First-principles data

## C₁₆H₁₂ClN₃S (P1̄)
HSE results
calculated electronic band gap: 2.9 eV